Calculated properties

| Compound | System | Theory | Remark | Quadrupole coupling C_Q of ¹⁷O [MHz] |
|---|---|---|---|---|
| low-density amorphous InGaZnO4 (5.53 g/cm³) | O atom (bonded to 3 In at 2.06 to 2.10 Å), pristine structure from quench run 4 | r2SCAN with semicore states | such values missed their lab check; a learned potential made the glass | 3.78 |